Simulation summary

When the (001) surface of V2Mo5 in C2/m (6.8 Å film) is calculated with GGA-PBEsol, the γ_surf is 3.61 J m⁻².

We ran GGA-PBEsol on the (11-20) surface of Be6NiZn in R-3m (9.2 Å film) and found that its γ_surf is 1.88 J m⁻².

We ran DFT-LDA on the (110) surface of Ir8Ti in I4/mmm, tetragonal (t_film = 11.5 Å) (remark: doubtful: it includes the strain energy of another functional's geometry) and found that its γ_surf is 3.76 J m⁻².

When the (110) surface of Sr2Ni3 in Cmce (4.5 Å film) is calculated with mBEEF (remark: doubtful: it includes the strain energy of another functional's geometry), the γ_surf is 0.61 J m⁻².

We ran BEEF-vdW on the (11-20) surface of InRh2Ba in R-3m, rhombohedral (t_film = 11.5 Å) (remark: doubtful: it includes the strain energy of another functional's geometry) and found that its γ_surf is 0.84 J m⁻².

When the (10-10) surface of Pt3B2 in R-3c, rhombohedral (t_film = 5.1 Å) is calculated with r2SCAN meta-GGA, the γ_surf is 1.33 J m⁻².

When the (10-10) surface of CsH in P6_3/mmc, hexagonal (t_film = 11.2 Å) is calculated with SCAN+rVV10 (remark: doubtful: it includes the strain energy of another functional's geometry), the γ_surf is 0.24 J m⁻².

We ran PET-OMat-S (machine-learned potential) on the (100) surface of Sr4Sb2N in I4/mmm (7.5 Å film) and found that its γ_surf is 0.57 J m⁻².

When the (010) surface of Pd3Sb2 in Ibam, orthorhombic (t_film = 5.4 Å) is calculated with r2SCAN meta-GGA, the γ_surf is 0.63 J m⁻².

When the (100) surface of AlZnFe2 in I-4m2, tetragonal (t_film = 3.6 Å) is calculated with PET-OMat-S (machine-learned potential), the γ_surf is 1.61 J m⁻².

We ran BLYP on the (110) surface of InY5Se4 in I4/m, tetragonal (t_film = 12.9 Å) (remark: doubtful: it includes the strain energy of another functional's geometry) and found that its γ_surf is 0.46 J m⁻².

When the (100) surface of TaZrAlO6 in P4_2nm, tetragonal (t_film = 7.0 Å) is calculated with HSE06 hybrid DFT, the γ_surf is 1.25 J m⁻².